Computed values

Task: estimate the DFT-PBE result for NaBa2IO6 (space group P21).
Answer: ρ 5.16 g/cm3 and E_coh 4.16 eV/atom